{"compound": "tetragonal germanium oxide", "system": "Co_Ge defect, charge 0, spin 1/2, about D2h symmetry, nucleus: Co with 6 O at 1.87 Å, part of the defect and with the most spin", "method": "r2SCAN on HSE06 geometries", "integrated spin magnetization in the atom's Voronoi volume [electrons]": 0.801}
{"compound": "zinc-blende gallium(III) phosphide", "space_group": "F-43m", "system": "nearest-neighbor Si_Ga–Va_Ga pair, charge 0, spin 1, about Cs symmetry, nucleus: P with 4 Ga at 2.36 to 2.39 Å, 3.85 Å from the atom with the most spin, mean of 2 alike", "method": "r2SCAN on HSE06 geometries", "integrated spin magnetization in the atom's Voronoi volume [electrons]": 0.041}
{"compound": "zinc-blende indium(III) phosphide", "system": "nearest-neighbor Va_In–H_i pair, charge -1, spin 1/2, about Cs symmetry, nucleus: P with 4 In at 2.56 to 2.57 Å, 4.05 Å from the atom with the most spin", "method": "HSE06", "integrated spin magnetization in the atom's Voronoi volume [electrons]": 0.039, "s-projected spin magnetization within the atom's PAW sphere [electrons]": 0.002, "site-projected net spin of p character (PAW sphere) [electrons]": 0.022}
{"compound": "wurtzite AlN", "space_group": "P63mc", "system": "Hf on Al's site next to Ti on Al's site, charge 0, spin 1, about C1 symmetry, nucleus: Ti with 4 N at 1.99 to 2.11 Å, part of the defect and with the most spin", "method": "HSE06", "integrated spin magnetization in the atom's Voronoi volume [electrons]": 1.262, "s-projected spin magnetization within the atom's PAW sphere [electrons]": 0.013, "site-projected net spin of p character (PAW sphere) [electrons]": 0.030, "d-projected spin magnetization within the atom's PAW sphere [electrons]": 1.069}
{"compound": "4H-SiC", "space_group": "P63mc", "system": "Pd on Si's site, 4H polytype, charge 0, spin 1, on the hexagonal site of Si, about Cs symmetry, nucleus: Si with 4 C at 1.85 to 1.90 Å, 3.11 Å from the atom with the most spin, mean of 2 alike", "method": "PBEsol on HSE06 geometries", "remark": "the ground state is unsure", "integrated spin magnetization in the atom's Voronoi volume [electrons]": 0.019}
{"compound": "monoclinic HfO2", "space_group": "P21/c", "system": "Al on Hf's site next to Ta on Hf's site, charge -1, spin 1/2, about C1 symmetry, nucleus: Hf with 7 O at 2.04 to 2.27 Å, 3.45 Å from the atom with the most spin", "method": "HSE06", "integrated spin magnetization in the atom's Voronoi volume [electrons]": 0.006, "d-projected spin magnetization within the atom's PAW sphere [electrons]": 0.006}
{"compound": "hexagonal lanthanum(III) oxide", "system": "Cr_La defect, charge 0, spin 3/2, about Cs symmetry, nucleus: La with 7 O at 2.34 to 2.74 Å, 3.38 Å from the atom with the most spin, mean of 3 alike", "method": "r2SCAN on HSE06 geometries", "integrated spin magnetization in the atom's Voronoi volume [electrons]": 0.004}
{"compound": "diamond-cubic germanium", "system": "nearest-neighbor In_Ge–Va_Ge pair, at the measured lattice, charge -2, spin 1/2, about C2h symmetry, nucleus: Ge with 3 Ge at 2.46 to 2.49 Å and 1 In at 2.83 Å, 3.74 Å from the atom with the most spin, mean of 2 alike", "method": "r2SCAN on HSE06 geometries", "remark": "probably depends on the cell's size; sensitive to the k-mesh", "integrated spin magnetization in the atom's Voronoi volume [electrons]": -0.001}
{"compound": "alpha-quartz silicon dioxide", "system": "nearest-neighbor B_Si–Zr_Si pair, charge 0, spin 1/2, about C1 symmetry, nucleus: Si with 4 O at 1.60 to 1.64 Å, 3.01 Å from the atom with the most spin", "method": "HSE06", "integrated spin magnetization in the atom's Voronoi volume [electrons]": 0.000, "s-projected spin magnetization within the atom's PAW sphere [electrons]": -0.001, "site-projected net spin of p character (PAW sphere) [electrons]": -0.003, "d-projected spin magnetization within the atom's PAW sphere [electrons]": 0.002}
{"compound": "C-type yttrium(III) oxide", "system": "Zn_Y defect, charge +1, spin 1, on the Y site with 6 O at a mean 2.28 Å, about C2 symmetry, nucleus: Y with 6 O at 2.21 to 2.34 Å, 2.34 Å from the atom with the most spin, mean of 2 alike", "method": "DD-PBE0 on HSE06 geometries", "remark": "a lower, rearranged state exists", "integrated spin magnetization in the atom's Voronoi volume [electrons]": -0.007}
{"compound": "zinc-blende gallium(III) arsenide", "space_group": "F-43m", "system": "nearest-neighbor Ga_As–Ga_As pair, charge -1, spin 1/2, about C1 symmetry, nucleus: Ga with 4 As at 2.44 to 2.46 Å, 6.13 Å from the atom with the most spin", "method": "HSE06", "remark": "sensitive to the k-mesh", "integrated spin magnetization in the atom's Voronoi volume [electrons]": 0.028, "s-projected spin magnetization within the atom's PAW sphere [electrons]": 0.004, "site-projected net spin of p character (PAW sphere) [electrons]": 0.022, "d-projected spin magnetization within the atom's PAW sphere [electrons]": 0.004}
{"compound": "monoclinic ZrO2", "space_group": "P21/c", "system": "Ga on Zr's site next to Nb on Zr's site, charge +1, spin 1/2, about C1 symmetry, nucleus: Nb with 7 O at 1.93 to 2.31 Å, part of the defect, 4.1 Å from the atom with the most spin", "method": "r2SCAN on HSE06 geometries", "remark": "a lower, rearranged state exists", "integrated spin magnetization in the atom's Voronoi volume [electrons]": -0.001}
{"compound": "diamond cubic elemental silicon", "space_group": "Fd-3m", "system": "nearest-neighbor Au_Si–S_Si pair, charge +1, spin 1, about C3v symmetry, nucleus: Si with 4 Si at 2.33 to 2.36 Å, 3.81 Å from the atom with the most spin, mean of 3 alike", "method": "PBEsol on HSE06 geometries", "remark": "the ground state is unsure", "integrated spin magnetization in the atom's Voronoi volume [electrons]": 0.011}
{"compound": "β-trisilicon tetranitride", "space_group": "P63/m", "system": "nearest-neighbor Hf_Si–O_i pair, charge -1, spin 1/2, about C1 symmetry, nucleus: Si with 4 N at 1.76 to 1.85 Å and 1 O at 1.79 Å, 1.79 Å from the atom with the most spin", "method": "HSE06", "remark": "this charge is never the stable one", "integrated spin magnetization in the atom's Voronoi volume [electrons]": -0.010, "s-projected spin magnetization within the atom's PAW sphere [electrons]": -0.003, "site-projected net spin of p character (PAW sphere) [electrons]": -0.005, "d-projected spin magnetization within the atom's PAW sphere [electrons]": -0.001}
{"compound": "theta-aluminium oxide", "system": "nearest-neighbor Va_O–Va_O pair, charge +1, spin 1/2, on the O site with 3 Al at a mean 1.83 Å and the O site with 3 Al at a mean 1.79 Å, about C1 symmetry, nucleus: Al with 2 O at 1.78 to 1.81 Å, with the most spin", "method": "PBEsol on HSE06 geometries", "remark": "this charge is never the stable one", "integrated spin magnetization in the atom's Voronoi volume [electrons]": 0.281}
{"compound": "sinoite (disilicon dinitride oxide)", "system": "nearest-neighbor P_Si–P_Si pair, charge -1, spin 1/2, about C1 symmetry, nucleus: Si with 1 O at 1.63 Å and 3 N at 1.70 to 1.74 Å, 3.8 Å from the atom with the most spin", "method": "r2SCAN on HSE06 geometries", "remark": "this charge is never the stable one", "integrated spin magnetization in the atom's Voronoi volume [electrons]": 0.001}
{"compound": "rutile TiO2", "space_group": "P42/mnm", "system": "Mn on Ti's site, charge +1, spin 2, about C1 symmetry, nucleus: Ti with 6 O at 1.91 to 2.07 Å, 2.92 Å from the atom with the most spin, mean of 2 alike", "method": "DD-PBE0 on HSE06 geometries", "remark": "a lower, rearranged state exists", "integrated spin magnetization in the atom's Voronoi volume [electrons]": 0.001}
{"compound": "zinc-blende SiGe", "space_group": "F-43m", "system": "P on Ge's site next to interstitial O, an ordered alloy, charge 0, spin 1/2, about Cs symmetry, nucleus: Si with 1 P at 2.31 Å and 3 Ge at 2.39 to 2.41 Å, 2.31 Å from the atom with the most spin", "method": "DD-PBE0 on HSE06 geometries", "remark": "this charge is never the stable one; probably depends on the cell's size; sensitive to the k-mesh", "integrated spin magnetization in the atom's Voronoi volume [electrons]": 0.047}
{"compound": "HfSiO4 (hafnium orthosilicate)", "space_group": "I41/amd", "system": "nearest-neighbor P_Si–Ti_Hf pair, charge 0, spin 1/2, about C2v symmetry, nucleus: Hf with 8 O at 2.11 to 2.27 Å, 3.71 Å from the atom with the most spin, mean of 2 alike", "method": "PBEsol on HSE06 geometries", "integrated spin magnetization in the atom's Voronoi volume [electrons]": 0.006}
{"compound": "B1 magnesia", "system": "nearest-neighbor Ti_Mg–Va_Mg pair, charge +2, spin 1, about C2v symmetry, nucleus: Ti with 6 O at 1.88 to 2.10 Å, part of the defect, 4.58 Å from the atom with the most spin", "method": "HSE06", "remark": "HSE06, which gave the structure, may spread the hole too far", "integrated spin magnetization in the atom's Voronoi volume [electrons]": -0.002, "d-projected spin magnetization within the atom's PAW sphere [electrons]": -0.002}
{"compound": "ordered Hf0.5Zr0.5O2", "space_group": "Pc", "system": "nearest-neighbor W_Hf–Va_Hf pair, polar orthorhombic phase, Hf and Zr in alternate (001) planes, charge -1, spin 1/2, about C1 symmetry, nucleus: Hf with 7 O at 2.02 to 2.26 Å, 2.12 Å from the atom with the most spin", "method": "r2SCAN on HSE06 geometries", "remark": "this charge is never the stable one", "integrated spin magnetization in the atom's Voronoi volume [electrons]": -0.013}
{"compound": "tetragonal SrTiO3", "space_group": "I4/mcm", "system": "Tc on Ti's site, charge 0, spin 3/2, about C1 symmetry, nucleus: Ti with 6 O at 1.88 to 2.05 Å, 3.9 Å from the atom with the most spin, mean of 3 alike", "method": "HSE06", "remark": "some of the distortion may be the host's own", "integrated spin magnetization in the atom's Voronoi volume [electrons]": 0.018, "d-projected spin magnetization within the atom's PAW sphere [electrons]": 0.017}
{"compound": "rutile SnO2", "space_group": "P42/mnm", "system": "Hg on Sn's site, charge 0, spin 1, about D2h symmetry, nucleus: Hg with 6 O at 2.13 to 2.17 Å, part of the defect and with the most spin", "method": "HSE06", "integrated spin magnetization in the atom's Voronoi volume [electrons]": 0.440, "s-projected spin magnetization within the atom's PAW sphere [electrons]": -0.045, "site-projected net spin of p character (PAW sphere) [electrons]": -0.040, "d-projected spin magnetization within the atom's PAW sphere [electrons]": 0.493}
{"compound": "wurtzite gallium(III) nitride", "space_group": "P63mc", "system": "nearest-neighbor Fe_Ga–Be_i pair, charge +2, spin 5/2, about Cs symmetry, nucleus: Fe with 4 N at 1.95 to 2.10 Å, part of the defect and with the most spin", "method": "DD-PBE0 on HSE06 geometries", "integrated spin magnetization in the atom's Voronoi volume [electrons]": 4.076}